clean monoclinic ZrO2(-111) surface, surface O atom (bonded to 2 Zr, and to Hf of the adsorbate; 0.1 Å above the adsorbate-free surface's top heavy atom) beside intact adsorbed HfCl4, surface coverage 0.75 nm⁻² / r2SCAN+rVV10 (remark: partly dissociated, with a bond stretched by over 18%) / shortest O–Zr bond length: 2.16 Å / maximum O–Zr bond length: 2.24 Å / bond length between surface O and adsorbate Hf: 1.99 Å
S solute at the (10-11)[1-210] STGB in hcp Ru, on Ru sites, solute coverage 2.53 atoms/nm² / PBEsol + Landauer transport (remark: the same calculation in r2SCAN missed its lab check on pure metals' clean boundaries; may not be converged) / impurity-induced excess boundary resistance (resistance × area): 0.313 fΩ m² / areal resistance: 0.597 fΩ m² / mean electron reflection probability: 49.1 % / areal Landauer conductance: 0.8226 ×10¹⁵ S/m²
reaction C2* → 2 C* on Mo/N-terminated β-Mo2N(001) / RPBE//rev-vdW-DF2 (remark: not checked against measurements) / ΔE_rxn (species adsorbed separately): -1.42 eV
elementary step Si(CH3)(OC(CH3)(CHC(CH3)(O)))* → SiOC(CH3)(CHC(CH3)(O))* + CH3* over Ir(111) / harmonic transition-state theory on optB88-vdW//rev-vdW-DF2 (remark: the same calculation in rev-vdW-DF2 missed its lab check on barriers) / log10 of the rate constant of the forward reaction in s⁻¹ at 200 °C: 0.8 / log10 of the rate constant of the forward reaction in s⁻¹ at 300 °C: 2.8 / log10 of the rate constant of the forward reaction in s⁻¹ at 400 °C: 4.3 / log10 of the site-normalized backward rate constant in s⁻¹ at unit coverages, 300 °C: 8.5
tetragonal (P42/nmc) ZrO2 doped with Mo on 12.5% of the cation sites and charge-compensating vacancies on 6.25% of the cation sites, σ = 0, single SQS configuration, Zr26Mo4O64 / r2SCAN+rVV10 (remark: the tetragonal cell is distorted, and is tetragonal only on average) / unit-cell volume per cation site: 33.75 Å³
tetragonal (P42/nmc) Hf0.5Zr0.5O2 with Sc on 6.25% of the cation sites and compensating vacancies on 1.56% of the O sites, clamped to the polar phase's (001) plane at -2% biaxial strain, in its own lowest orientation, one quasi-random Hf15Zr15Sc2O63 cell / r2SCAN+rVV10 / CN_eff(Sc): 6.6 / mean bond length at Sc sites: 2.147 Å / CN_eff(Hf): 6.8 / mean bond length at Hf sites: 2.129 Å / CN_eff(Zr): 7.0 / mean bond length at Zr sites: 2.153 Å
rutile germania (P4_2/mnm), antimony substitutional on germanium / DD-RSH-CAM + a hydrogenic model with r2SCAN's band mass (remark: the host's gap may be too wide; this method missed its lab check) / charge-state transition level (+/0) referenced to the VBM: 5.21 eV / charge-state transition level (+/0) under the CBM: 0.02 eV
bare RuAl(110), surface Al atom (bonded to 6 Ru and 4 Al, and to I of the adsorbate; 0.1 Å below the adsorbate-free surface's top heavy atom; one of 2 alike) beside intact adsorbed SiI4, coverage 1.00 per nm² / RPBE ΔSCF on r2SCAN+rVV10 geometries (remark: its lab check passed, but had no case like this; at best metastable, as a reacted form is lower) / XPS chemical shift of Al 2p3/2 from the substrate component: 0.30 eV
the transition state of the gas-phase oxidative addition MoCp(CO)(NO) + H2O → MoHCp(OH)(CO)(NO), singlet path / ωB97X-D3(BJ) / bond-breaking O···H distance: 1.46 Å / breaking-bond O-H MBO: 0.27 / interatomic distance R(Mo-O) of the incipient bond: 2.13 Å / Mayer's bond order for the nascent molybdenum-oxygen bond: 0.63 / interatomic distance R(Mo-H) of the incipient bond: 1.73 Å / Mayer's bond order for the nascent molybdenum-hydrogen bond: 0.47
the 180° domain wall on (31-40) in wurtzite ZnO, an IDB* with a kink every 3½ cells, whose step moves those kinks, at +2% biaxial strain across the polar axis / HSE06 on r2SCAN+rVV10 geometries (remark: not checked against measurements; small changes of the gap are unreliable) / theoretical bandgap energy (of a single domain, on the supercell's k-mesh): 2.52 eV / theoretical bandgap energy (with the walls, on the supercell's k-mesh): 2.52 eV / valence-band offset relative to a single domain: 0.02 eV / change in conduction band minimum from the single-domain value: 0.02 eV
rutile magnesium fluoride, iron substitutional on magnesium, chemical potentials referenced to the elemental phases / rev-vdW-DF2 with HSE06 band edges (remark: not checked against measurements) / formation energy (EF = Eg/2): 5.17 eV / lowest-formation-energy charge state at midgap: 0.00 e
a-InGaZnO4 (low density, 5.24 g/cc), O atom (bonded to 2 In and 1 Ga; 3.60 Å from the defect) at an O vacancy holding one H (charge +1; as H on metal; the missing O was bonded to 2 In and 2 Zn; nearest metals In at 2.2 Å, Zn at 2.3 Å, Zn at 3.2 Å, In at 3.3 Å and Ga at 3.5 Å) / LAK on r2SCAN geometries (remark: such values missed their lab check; a learned potential made the glass; includes a lasting rearrangement of the glass) / ¹⁷O quadrupole coupling constant (C_Q): 3.90 MHz
gaseous PtF⁻, singlet, anion of: platinum monofluoride / ωB97X-D3(BJ) / internuclear separation R(Pt–F): 1.925 Å
bare Cu(111), reaction HfCp(NMe2)3 → Hf(C5H5)(NMe2)2* + NMe2* (HfCp(NMe2)3 = (cyclopentadienyl)tris(dimethylamido)hafnium) at a full inhibitor layer of butyl(dimethylamino)dimethylsilane (bound by SiMe2(nBu)(NMe2) → SiC8H20N* + ½ H2; 1.3 per nm²), less one molecule per cell,, 1.48 nm² cell, gas at 10 Pa / transition-state theory on r2SCAN+rVV10 (remark: not checked against measurements; the inhibitors move aside, over an unknown barrier; with estimated vibrations) / log10 of the prefactor of the reaction from the adsorbed state in s⁻¹ at 250 °C: 9.8 / log k (base 10, k in s⁻¹) for the surface reaction from the adsorbed state at 250 °C: 1.4
a-GaZnO (Ga:Zn = 1:1), Ga atom (neighbours O at 1.83, 1.83, 1.84 and 1.87 Å; nearest metal Zn at 3.10 Å; 2.27 Å from the defect) at interstitial H (charge +1; as a hydroxyl; nearest metals Ga at 2.3 Å, Zn at 2.3 Å, Ga at 2.4 Å, Ga at 2.6 Å and Zn at 2.8 Å) / DFT-r2SCAN (remark: not checked against measurements; a learned potential made the glass; without the cell's charged background, about 0.2 eV higher per unit of positive charge; with the core hole its sign may differ) / initial-state Ga 1s core-level shift (CLS) from the mean Ga binding energy in the defect-free film: 0.44 eV / initial-state Ga 1s core-level shift (CLS) from the same atom's binding energy in the pristine structure: 0.51 eV
diamond(111), with one H on each top C atom, reaction C-H* + MoO2Cl2 → C-MoO2Cl* + HCl (ligand exchange on a hydrogen-ended surface), A = 0.88 nm² per surface cell / transition-state theory on HSE06-D3(BJ)//r2SCAN+rVV10 with a ωB97M-V cluster correction (remark: not checked against measurements) / log10 of the gas-surface reaction rate in s⁻¹ per free site at a reactant gas pressure of 1 Torr and 100 °C: -44.1 / log10 of the gas-surface reaction rate in s⁻¹ per free site at a reactant gas pressure of 1 Torr and 200 °C: -34.4 / log10 of the gas-surface reaction rate in s⁻¹ per free site at a reactant gas pressure of 1 Torr and 300 °C: -28.1 / log10 of the gas-surface reaction rate in s⁻¹ per free site at a reactant gas pressure of 1 Torr and 400 °C: -23.6